We ran r²SCAN+U on Fe3Ba4O7 (Imm2) and found that its formation energy is -2.3 eV/atom. When Ca3BN3 (P4/mmm) is calculated with r2SCAN, the formation energy is -1.3 eV/atom. When CrNiLi2O4 (Imma) is calculated with r2SCAN, the formation energy is -2.0 eV/atom. We ran r²SCAN+rVV10 on CoK2IO6 (I4/mmm) and found that its formation energy is -1.1 eV/atom. When Co3LuSi2 (P6/mmm) is calculated with PBE, the formation energy is -0.7 eV/atom. When Sn3Cs4I2Br10 (C2/m) is calculated with r2SCAN, the formation energy is -1.3 eV/atom. We ran r2SCAN on LiY2Ge (Fm-3m) and found that its formation energy is -0.5 eV/atom. We ran r2SCAN on Al2RbF7 (P2/c) and found that its formation energy is -3.7 eV/atom.